With PBEsol, we obtain for ZnLi₂GeTe₄ (space group I4̄, #82) a V/N of 29.1 A^3/atom.